{"compound": "trigonal NiGeAsO₆", "space_group": "P3̄1c, trigonal", "method": "r2SCAN+U", "average Bader volume per Ni atom [Å³]": 8.7, "average Bader volume per Ge atom [Å³]": 6.0, "average Bader volume per As atom [Å³]": 5.8, "average Bader volume per O atom [Å³]": 11.1}